DFT results

* intermetallic Ca2Au (space group Pnma): r2SCAN meta-GGA (remark: metallic, and in good metals electrons carry most of the heat) Pugh's ratio B/G 2.86, longitudinal sound velocity 3.27 km/s, transverse sound velocity 1.60 km/s, average acoustic velocity 1.79 km/s, Debye temperature T_D 175 K, minimum phonon thermal conductivity 0.38 W/mK
* Li6RbSbO6 (space group R-3m): r2SCAN meta-GGA Pugh's ratio B/G 1.56, longitudinal sound velocity 6.71 km/s, transverse sound velocity 3.94 km/s, average acoustic velocity 4.37 km/s, Debye temperature T_D 600 K, minimum phonon thermal conductivity 1.7 W/mK
* zirconium nickel telluride (Zr6NiTe2) (space group P-62m): r2SCAN meta-GGA (remark: metallic, and in good metals electrons carry most of the heat) Pugh's ratio B/G 1.82, longitudinal sound velocity 5.30 km/s, transverse sound velocity 2.99 km/s, average acoustic velocity 3.32 km/s, Debye temperature T_D 357 K, minimum phonon thermal conductivity 0.82 W/mK
* CaCuAgIn (space group F-43m): r2SCAN meta-GGA (remark: metallic, and in good metals electrons carry most of the heat) Pugh's ratio B/G 4.10, longitudinal sound velocity 3.56 km/s, transverse sound velocity 1.53 km/s, average acoustic velocity 1.73 km/s, Debye temperature T_D 189 K, minimum phonon thermal conductivity 0.50 W/mK
* yttrium scandium antimonide (Y3ScSb2) (space group Immm): r2SCAN+rVV10 (remark: metallic, and in good metals electrons carry most of the heat) Pugh's ratio B/G 1.67, longitudinal sound velocity 4.57 km/s, transverse sound velocity 2.64 km/s, average acoustic velocity 2.93 km/s, Debye temperature T_D 291 K, minimum phonon thermal conductivity 0.61 W/mK
* intermetallic LiMg2Ga (space group Fm-3m): r2SCAN meta-GGA (remark: metallic, and in good metals electrons carry most of the heat) Pugh's ratio B/G 1.48, longitudinal sound velocity 5.47 km/s, transverse sound velocity 3.26 km/s, average acoustic velocity 3.61 km/s, Debye temperature T_D 409 K, minimum phonon thermal conductivity 0.97 W/mK
* intermetallic MgCu4Al8 (space group I4/mmm): r2SCAN meta-GGA (remark: metallic, and in good metals electrons carry most of the heat) Pugh's ratio B/G 1.86, longitudinal sound velocity 6.56 km/s, transverse sound velocity 3.67 km/s, average acoustic velocity 4.09 km/s, Debye temperature T_D 496 K, minimum phonon thermal conductivity 1.3 W/mK
* SrYIrO6 (space group P-31c): r2SCAN meta-GGA Pugh's ratio B/G 2.26, longitudinal sound velocity 4.85 km/s, transverse sound velocity 2.56 km/s, average acoustic velocity 2.86 km/s, Debye temperature T_D 345 K, minimum phonon thermal conductivity 0.91 W/mK
* intermetallic Sc3Sn (space group P63/mmc): r2SCAN meta-GGA (remark: metallic, and in good metals electrons carry most of the heat) Pugh's ratio B/G 1.72, longitudinal sound velocity 5.26 km/s, transverse sound velocity 3.01 km/s, average acoustic velocity 3.35 km/s, Debye temperature T_D 351 K, minimum phonon thermal conductivity 0.78 W/mK
* intermetallic Zr7Rh3 (space group P63mc): r2SCAN meta-GGA (remark: metallic, and in good metals electrons carry most of the heat) Pugh's ratio B/G 3.47, longitudinal sound velocity 4.56 km/s, transverse sound velocity 2.08 km/s, average acoustic velocity 2.34 km/s, Debye temperature T_D 254 K, minimum phonon thermal conductivity 0.64 W/mK
* intermetallic CsCd13 (space group Fm-3c): r2SCAN meta-GGA (remark: metallic, and in good metals electrons carry most of the heat) Pugh's ratio B/G 1.58, longitudinal sound velocity 3.36 km/s, transverse sound velocity 1.97 km/s, average acoustic velocity 2.19 km/s, Debye temperature T_D 225 K, minimum phonon thermal conductivity 0.49 W/mK
* intermetallic SrCa2LaRu (space group P4/mmm): r2SCAN meta-GGA (remark: metallic, and in good metals electrons carry most of the heat) Pugh's ratio B/G 2.01, longitudinal sound velocity 3.65 km/s, transverse sound velocity 2.00 km/s, average acoustic velocity 2.23 km/s, Debye temperature T_D 200 K, minimum phonon thermal conductivity 0.39 W/mK
* rubidium terbium selenide (RbTbSe2) (space group R-3m): r2SCAN+rVV10 Pugh's ratio B/G 1.60, longitudinal sound velocity 3.72 km/s, transverse sound velocity 2.17 km/s, average acoustic velocity 2.41 km/s, Debye temperature T_D 230 K, minimum phonon thermal conductivity 0.46 W/mK
* titanium gallium carbide (Ti6GaC3) (space group P21/m): r2SCAN meta-GGA (remark: metallic, and in good metals electrons carry most of the heat) Pugh's ratio B/G 1.87, longitudinal sound velocity 7.28 km/s, transverse sound velocity 4.06 km/s, average acoustic velocity 4.52 km/s, Debye temperature T_D 571 K, minimum phonon thermal conductivity 1.5 W/mK
* silver mercury aluminum selenide (AgHg2AlSe4) (space group I-42m): r2SCAN+rVV10 Pugh's ratio B/G 3.99, longitudinal sound velocity 3.36 km/s, transverse sound velocity 1.46 km/s, average acoustic velocity 1.65 km/s, Debye temperature T_D 164 K, minimum phonon thermal conductivity 0.39 W/mK
* VCuGa (space group I4mm): r2SCAN meta-GGA (remark: metallic, and in good metals electrons carry most of the heat) Pugh's ratio B/G 1.97, longitudinal sound velocity 5.41 km/s, transverse sound velocity 2.98 km/s, average acoustic velocity 3.32 km/s, Debye temperature T_D 417 K, minimum phonon thermal conductivity 1.1 W/mK
* barium cobalt silicide (Ba3Co4Si16) (space group I4/mmm): r2SCAN meta-GGA (remark: metallic, and in good metals electrons carry most of the heat) Pugh's ratio B/G 4.95, longitudinal sound velocity 5.28 km/s, transverse sound velocity 2.11 km/s, average acoustic velocity 2.39 km/s, Debye temperature T_D 275 K, minimum phonon thermal conductivity 0.79 W/mK
* zinc nickel iridium oxide (Zn2NiIrO6) (space group P21/c): r2SCAN+U Pugh's ratio B/G 2.40, longitudinal sound velocity 5.96 km/s, transverse sound velocity 3.08 km/s, average acoustic velocity 3.45 km/s, Debye temperature T_D 476 K, minimum phonon thermal conductivity 1.4 W/mK
* HfGa (space group I41/amd): r2SCAN meta-GGA (remark: metallic, and in good metals electrons carry most of the heat) Pugh's ratio B/G 1.53, longitudinal sound velocity 4.73 km/s, transverse sound velocity 2.79 km/s, average acoustic velocity 3.09 km/s, Debye temperature T_D 349 K, minimum phonon thermal conductivity 0.82 W/mK
* scandium zirconium boride (ScZrB4) (space group P6/mmm): r2SCAN meta-GGA (remark: metallic, and in good metals electrons carry most of the heat) Pugh's ratio B/G 0.98, longitudinal sound velocity 10.3 km/s, transverse sound velocity 6.75 km/s, average acoustic velocity 7.40 km/s, Debye temperature T_D 1016 K, minimum phonon thermal conductivity 2.8 W/mK
* intermetallic FeNi2Pd6 (space group Fmmm): r2SCAN meta-GGA (remark: metallic, and in good metals electrons carry most of the heat) Pugh's ratio B/G 2.58, longitudinal sound velocity 5.07 km/s, transverse sound velocity 2.56 km/s, average acoustic velocity 2.87 km/s, Debye temperature T_D 357 K, minimum phonon thermal conductivity 0.99 W/mK
* Y12Pd6Al (space group Im-3): r2SCAN meta-GGA (remark: metallic, and in good metals electrons carry most of the heat) Pugh's ratio B/G 2.57, longitudinal sound velocity 4.04 km/s, transverse sound velocity 2.04 km/s, average acoustic velocity 2.29 km/s, Debye temperature T_D 231 K, minimum phonon thermal conductivity 0.52 W/mK
* intermetallic Ca2MgCu3Ga4 (space group P-4m2): r2SCAN meta-GGA (remark: metallic, and in good metals electrons carry most of the heat) Pugh's ratio B/G 2.34, longitudinal sound velocity 4.59 km/s, transverse sound velocity 2.39 km/s, average acoustic velocity 2.68 km/s, Debye temperature T_D 302 K, minimum phonon thermal conductivity 0.75 W/mK
* MnSiPO (space group Pmc21): r2SCAN meta-GGA Pugh's ratio B/G 1.77, longitudinal sound velocity 5.67 km/s, transverse sound velocity 3.22 km/s, average acoustic velocity 3.58 km/s, Debye temperature T_D 419 K, minimum phonon thermal conductivity 1.0 W/mK